BaZnGa2Al in I-4m2, neutral Al-on-Ga antisite, 25-atom cell
functional: SOGGA
density of states within about 0.4 eV of the Fermi level: 0.346 states/eV per atom

Y4In2O9 in Cm
functional: r2SCAN meta-GGA
density: 6.057 g/cm³
mean distance to the nearest neighbour: 2.215 Å
lattice constant a: 13.98 Å
lattice constant b: 3.413 Å
lattice constant c: 8.512 Å
β of the conventional cell: 100.2 °

In<sub>5</sub>Ga<sub>2</sub>Sb<sub>7</sub> in I-4m2, #119, Si<sub>Sb</sub> (site 3 of 4), 1 out of 14
functional: GGA-PBEsol
substitution energy: 0.94 eV

CoNi<sub>4</sub>Si<sub>10</sub> in C2/m, #12, Ge<sub>Si</sub> (site 1 of 5), 1 out of 30
functional: mBEEF
density of states within about 0.4 eV of the Fermi level: 0.216 states/eV per atom

Ca<sub>3</sub>Ni<sub>4</sub>Si<sub>4</sub>N<sub>3</sub> in I4/mmm, #139
functional: r²SCAN+rVV10
density of states within about 0.4 eV of the Fermi level: 0.252 states/eV per atom

Ba8Ca in I4/mmm, (101) surface, 11.2 Å film
functional: DFT-LDA
density of states within about 0.2 eV of the Fermi level: 2.116 states/eV per atom

TaNi<sub>6</sub>Zn in P-6m2, #187
functional: r2SCAN meta-GGA
lattice constant a: 5.101 Å
lattice constant c: 4.087 Å

Pd<sub>4</sub>Au<sub>4</sub>Ag in I4/mmm, #139
functional: EAM (force field)
shear modulus (Hill average): 37.45 GPa
Young's modulus (Hill average): 104.7 GPa
elastic constant C11: 233.0 GPa
elastic constant C12: 120.0 GPa
elastic constant C13: 155.9 GPa
elastic constant C33: 197.7 GPa

Au8Al in I4/mmm
functional: PET-OMAD-S (machine-learned potential)
volume: 16.7 Å³ per atom

CsNiCl3-type RbCoCl<sub>3</sub>
functional: GGA-PBEsol
net magnetic moment: 0.60 μB per atom

Ru3Ir in Pmmn, (100) surface, 4.3 Å film
functional: HSE06 hybrid DFT
work function: 5.16 eV

Nb<sub>3</sub>W<sub>9</sub>S<sub>16</sub>Cl<sub>2</sub>Te<sub>6</sub> in P3, #143, short dopant–dopant distance
functional: r²SCAN+D3(BJ)
remark: doubtful: the cells may differ in a second way, such as a distortion that only some of them made, so their differences needn't come from the stated change
interaction energy of the pair (negative for attraction): 0.703 eV

inverse Heusler Mn2CoGe in F-43m, Mg substituting for Mn (next to 4 Ge and 4 Mn), 6.25% Mg
functional: GGA-PBEsol
remark: doubtful
density of states within about 0.4 eV of the Fermi level: 0.703 states/eV per atom
spin polarisation near the Fermi level: 63.87 %
net spin moment of the cell: 25 μB
largest spin moment on one atom: 2.782 μB

Ba3SiS5 in P-43m
functional: PBEsol+D4
mean electronic relative permittivity: 4.749
long-wavelength refractive index (mean over directions): 2.179
birefringence (extraordinary less ordinary index): 0.000

TiTa<sub>3</sub>V<sub>8</sub> in P3m1, #156, v<sub>V</sub><sup>0</sup> (site 1 of 4), 36-atom supercell, elemental reference states
functional: r²SCAN+SOC
formation energy: 2.59 eV

Pt3NiAl5 in P3m1
functional: MGGAC
density of states within about 0.4 eV of the Fermi level: 0.501 states/eV per atom